When Pd on Si's site in 4H-SiC in P63mc (on the hexagonal site of Si, net spin 2 μB at charge 0 and 3 μB at charge -1) is calculated with HISS (remark: such values missed their lab check), the emission FWHM at 0 K for electron capture in charge state 0 is 0.38 eV and the luminescence band width at 0 K for capture of a hole by the defect with charge -1 is 0.36 eV.